Crystal  Space group  Case  Functional  Result
SnMn  P6/mmm  (10-11) face, thickness t = 7.4 Å  r2SCAN  E_vac − EF 4.32 eV
Hf3GeO8  P2/m  Y-for-Hf substitution (Y_{Hf}) (site 1 of 2), substituted fraction x = 1/6  r2SCAN+rVV10  total spin magnetic moment of the cell 1 μB; largest local magnetic moment (spin contribution) 0.759 μB
Al6AsSb5  C2  (100) face, thickness t = 19.3 Å  HSE12  EA 4.03 eV
AuNbHf  P4/nmm  (100) face, thickness t = 6.8 Å  r2SCAN  E_vac − EF 3.74 eV